{"compound": "an NbOI2-type monolayer of NbOBr2", "system": "at -1% biaxial strain, uniform polarization reversal at fixed lattice", "method": "HSE06 on r2SCAN+rVV10 geometries", "remark": "not checked against measurements; not at this method's own saddle", "ferroelectric switching barrier [meV per 8-atom cell]": 11.56}